Computed values

When SrPtZnGe$_{2}$ (I$\bar{4}$m2) is calculated with DFT (r2SCAN), the Ge quadrupolar asymmetry parameter η$_{Q}$ is 0.14.
We ran DFT (r2SCAN) on the 197Au Mössbauer parameters of PtAuSn$_{4}$ (P4/mmm) and found that its QS(Au) is -0.16 mm/s, its principal component of the electric field gradient at the gold site is -1.49 ×10²¹ V/m² and its Au quadrupolar asymmetry parameter η$_{Q}$ is 0.00.
When LiBaGe2 (Pnma) is calculated with HSE06 + spin-orbit coupling, the 600 K thermoelectric power (TEP) without doping is 2 μV K⁻¹.
We ran r2SCAN + spin-orbit coupling on MnPd$_{9}$Sn$_{2}$ (P4/mmm) and found that its magnetic anisotropy energy density is 0.15 MJ/m³, its magnetic anisotropy energy (MAE) is 0.18 meV per magnetic atom and its anisotropy field B$_{a}$ is 1.3 T.
When a-Al$_{0.9}$Si$_{0.1}$O$_{1.55}$ in contact with Si is calculated with DFT (r2SCAN) (remark: a learned potential made the glass; this method failed its lab check), the gate dielectric density is 2.859 g cm⁻³ and the optical dielectric constant of the insulator is 2.587.
When Na on Hf's site in HfO2 (Pca21) (in the growth that favours it most) is calculated with r2SCAN with HSE06 band edges (remark: further charges may be stable), the defect formation energy at mid-gap is -0.27 eV.
We ran HSE06 + spin-orbit coupling on Ba$_{5}$Sb$_{2}$O$_{2}$ (P4/mmm) and found that its S$_{undoped}$(300 K) with DOS scattering is 103 μV K⁻¹.
We ran DFT (r2SCAN) on NiPt$_{6}$Sb (Fmmm) and found that its Ni quadrupolar asymmetry parameter η$_{Q}$ is 0.63.